Simulation summary

1. tetragonal FeNiSi2 (P4/mmm): GGA-PBEsol density of states within about 0.2 eV of the Fermi level 0.595 states/eV per atom, mean Fermi velocity 3.539 10⁵ m/s, spin polarisation near the Fermi level -7.15 %, shear modulus (Hill average) 45.39 GPa, Young's modulus (Hill average) 127.0 GPa, elastic constant C11 291.6 GPa
2. monoclinic Sc2Se3 (C2/c), on the lattice of Sc2S3: DFT-LDA density of states within about 0.2 eV of the Fermi level 0.068 states/eV per atom